Task: estimate the rev-vdW-DF2//r²SCAN+rVV10 result for the reaction Hf(HCOO)* + F* + HCOOH(g) → Hf(HCOO)2* + HF(g) at a top Hf atom (originally bonded to 6 F; already out on the surface, 6.3 Å from its lattice site) on F-covered monoclinic HfO2(-111), 18.3 F atoms/nm² (in a rebuilt form of the surface, 1.31 nm² cell) (remark: not checked against measurements; includes a rearrangement of the surface; the surface has many rebuilt forms, and lower ones may exist; the surface is metastable, as it has a lower form).
Answer: reaction energy of ligand uptake -0.32 eV